Calculated properties

We ran LDA on r2SCAN+rVV10 geometries on a short-circuited Ir(110)/ZrO2(001)/Ir(110) capacitor with a monoclinic (P21/c) film (8-cation-plane film at the polar phase's lattice, twofold axis a ∥ the polar phase's long axis, fcc Ir strained to fit the film, abrupt single-domain) (remark: not checked against measurements) and found that its energy relative to the same capacitor with the film in the polar phase is -25 meV per formula unit and its part of the energy relative to the polar capacitor that comes from the two interfaces and the field is 0.12 J m-2. When the reaction Sb(CH3)3(g) → Sb(CH3)2* + CH3* (dissociative adsorption; Sb(CH3)2 goes to the As atom and CH3 to the Al atom) at two bonded surface atoms (bare Al and bare As) on clean AlAs(110) (1.36 nm² cell) is calculated with r2SCAN+rVV10 (remark: so low a frequency is only rough), the lower limit for the imaginary reaction-coordinate frequency of the activated complex is 163 cm^-1.